DFT results

- triclinic CoIr2PdSi2Ge2 (P1, #1), superlattice with 2/2 periodicity: DFT (r2SCAN) D_calc 10.86 g/cm^3, mean distance to the closest neighbouring atom 2.367 Å, a-axis length 5.461 Å, b 6.188 Å, unit-cell edge length c 6.802 Å, average nearest-neighbor distance around Ge (CN = 6) 2.540 Å